Simulation summary

| compound | symmetry | functional | remark | bulk modulus K [GPa] |
|---|---|---|---|---|
| monoclinic In$_{2}$GaSe$_{3}$ | No. 12 | PET-OMat-S+D3(BJ) (machine-learned potential) | - | 25 |
| tetragonal TaVWRu | No. 99 | PBEsol | - | 267 |
| triclinic AlPS$_{2}$Se$_{2}$ | No. 1 | PET-MAD-S 1.6 (machine-learned potential) | - | 24 |
| monoclinic Sn$_{4}$Te$_{5}$S | No. 12 | rVV10 | - | 37 |
| vacancy-ordered double perovskite cesium hexachlorotellurate | - | PBEsol | - | 11 |
| orthorhombic TaTi$_{2}$W$_{3}$ | No. 38 | PET-OMAD-S (machine-learned potential) | - | 192 |
| cubic Ta$_{3}$Mo$_{5}$ | No. 229 | PET-OMat-S (machine-learned potential) | - | 230 |
| orthorhombic GaAl$_{4}$N$_{5}$ | No. 44 | SG4 | - | 201 |
| hexagonal MgRhSi | No. 189 | PBEsol | - | 139 |
| cubic Ag$_{2}$LiRhH$_{6}$ | No. 225 | LDA | - | 90 |
| rhombohedral VW$_{4}$ | No. 166 | PET-OMAD-S (machine-learned potential) | - | 271 |
| monoclinic PbCd$_{2}$Te$_{3}$ | No. 9 | PET-OMat-S (machine-learned potential) | doubtful: it relaxed to a cell whose proportions differ from the given one's by over 8% | 28 |